First-principles data

Al–Cl bond cleavage in adsorbed Al(CH3CH(CH2)CH3)Cl to give adsorbed Al(CH3CH(CH2)CH3) and Cl on Al/Sc-terminated Al3Sc(111)
functional: r²SCAN+rVV10//rev-vdW-DF2
remark: the same calculation in rev-vdW-DF2 missed its lab check
activation energy (Ea) relative to the adsorbed reactant state: 0.18 eV

gaseous MoCl4(NEt2)⁻, triplet, anion of: tetrachloro(diethylamido)molybdenum
functional: r²SCAN-D4//ωB97X-D3(BJ)
remark: the singlet is spin-contaminated, so the true gap is probably about twice this
singlet–triplet electronic energy gap (ES − ET): 0.40 eV

gaseous HfCp2(OH)2
functional: PBE0-D3(BJ)
shortest centre–ligand Hf–C bond length: 2.516 Å
maximum Hf-C distance between the central atom and its ligands: 2.543 Å
Hf-L bond length (L bound through O): 1.981 Å
intrinsic atomic orbital charge on the central Hf: 1.46 e
atoms-in-molecules (AIM) charge of the central Hf atom: 2.42 e

gaseous MgMe2, name: dimethylmagnesium
functional: CCSD(T)//ωB97X-D3(BJ)
remark: not checked against measurements
first vertical ionization energy: 8.80 eV
IP_ad: 8.34 eV

zinc-blende BN, RTA solution of the Boltzmann transport equation at 300 K
functional: PBEsol (partly with r²SCAN force constants) + Boltzmann transport (3- and 4-phonon and isotope scattering)
10% accumulation frequency of the lattice thermal conductivity: 2.6 THz
50% accumulation frequency of the lattice thermal conductivity: 11 THz
90% accumulation frequency of the lattice thermal conductivity: 20 THz

amorphous SiO2 of low density, one He atom, at one cell's bottleneck, in a ring of 8 Si and 8 O atoms, centred 2.31 Å from the nearest atom of the undisturbed glass, closest contact He to O 2.44 Å, at the transition state
functional: r²SCAN+rVV10
remark: the glass is a bond-switching model
QTAIM charge of He: -0.01 e
largest shift in position of a host atom: 0.13 Å
glass strain energy: 0.02 eV

filled β-Mn-type Mo3Re2C, DFT-r2SCAN optimised crystal structure
functional: LAK
ρ₀λ product (constant mean free path approximation): 19.3 ×10⁻¹⁶ Ω m²

tetragonal CuAl2 (I4/mcm), W on the Al site (W_{Al})
functional: DFT-PBEsol
remark: not checked against measurements
E_f − E_f,min for W sites, Cu-rich limit bounded by zero native defect formation energy: 0.00 eV
E_f − E_f,min for W sites, Al-rich limit bounded by zero native defect formation energy: 0.40 eV
formation energy relative to the most stable W site, at the midpoint of the chemical potential range: 0.00 eV

gaseous trifluoroacetic acid (CF3COOH), O atom (bonded to H and C), molecule in isolation
functional: r²SCAN on r²SCAN+rVV10 geometries
ground-state QTAIM charge of O: -1.19 e
Bader charge of O with the core hole (hole charge included): -0.73 e

gaseous RhOCl2, name: dichlorooxorhodium
functional: PBE0-D3(BJ)//ωB97X-D3(BJ)
remark: not checked against measurements
first vertical ionization energy: 10.42 eV
VEA: 2.81 eV
AEA: 3.40 eV
anion vertical detachment energy: 4.08 eV

Co–Pd pair (neutral atoms, isolated), lowest-energy state found, with respect to the isolated atoms
functional: scalar-relativistic r²SCAN
remark: not checked against measurements
pair interaction energy at an interatomic distance of 0.3 Å: 7941.4 eV
pair interaction energy at an interatomic distance of 0.35 Å: 5334.7 eV
pair interaction energy at an interatomic distance of 0.4 Å: 3701.6 eV
pair interaction energy at an interatomic distance of 0.45 Å: 2651.0 eV
pair interaction energy at an interatomic distance of 0.5 Å: 1948.5 eV
pair interaction energy at an interatomic distance of 0.6 Å: 1028.5 eV

an isolated pair of neutral Sb and Ir atoms, lowest electronic state found, classical scattering by the repulsive part of the potential, by centre-of-mass energy
functional: scalar-relativistic PBE0
remark: not checked against measurements
diffusion cross-section Q⁽¹⁾ at E = 100 eV: 5.65 Å²
diffusion cross-section Q⁽¹⁾ at E = 300 eV: 3.75 Å²
diffusion cross-section Q⁽¹⁾ at E = 1000 eV: 2.16 Å²
diffusion cross-section Q⁽¹⁾ at E = 3000 eV: 1.22 Å²

MoSe2/Ga2Se3 heterobilayer with polar α-In2Se3-type Ga2Se3, 2×2/√3×√3 interface, twist θ = 30°, polar sheet strained to commensurability, its P toward MoSe2, contact on its CN = 4 side
functional: HSE06 on r²SCAN+rVV10 geometries
remark: not checked against measurements
valence band maximum relative to the vacuum above (at 0.50 of the way from Γ to K in the supercell's folded zone): -5.440 eV
layer 1 character of the valence-band maximum (bottom layer = 1): 100 %
layer 2 character of the valence-band maximum (bottom layer = 1): 0.00 %
conduction band minimum relative to the vacuum above (at K in the supercell's folded zone): -3.803 eV
CBM weight on layer 1 from the bottom: 0.00 %
CBM weight on layer 2 from the bottom: 100 %

the reaction SiH2OC(CH3)(CHC(CH3)(O))* → acac* + SiH2* on Mo(111), acac: acetylacetonate
functional: harmonic transition-state theory on r²SCAN+rVV10//rev-vdW-DF2
remark: the same calculation in rev-vdW-DF2 missed its lab check on barriers; the barrier may be too low, as DFT didn't follow the whole path
log10 of the forward rate coefficient in s⁻¹ at 200 °C: 8.4
log10 of the forward rate coefficient in s⁻¹ at 300 °C: 9.2
log10 of the forward rate coefficient in s⁻¹ at 400 °C: 9.8
log10 of the reverse rate coefficient in s⁻¹ per surface site at 300 °C, for unit coverages of the reacting species: 4.0

gas-phase reaction AlH2(EtCp) → AlH + cyclo[C(CH2CH3)CHCH2CHCH]
functional: RPBE//PBE0-D3(BJ)
remark: the same calculation in ωB97M-V missed its lab check on main-group barriers; a bond opens before this saddle, over an unknown barrier
enthalpy barrier at 298 K for one step: 168.4 kJ/mol

N vacancy near the interface of Si3N4 on the polar faces of GaN, 5.3 Å into the amorphous Si3N4 from interface 2, the N face, (000-1), of GaN against Si3N4, total charge +2, reaction: H in the N vacancy → the vacancy + H on a nearby anion
functional: DFT-r2SCAN
remark: one path at one site in one model; a route with other bond changes is lower; only H's modes are counted; not checked against measurements
change in forward barrier height due to zero-point energy, for hydrogen: -0.059 eV
ZPE correction to the forward barrier (D): -0.042 eV
ΔE_ZPE,rev (H): -0.157 eV
ZPE(transition state) − ZPE(final state) for deuterium: -0.111 eV
ZPE correction to the reaction energy (H): 0.098 eV
ΔZPE of reaction for D: 0.069 eV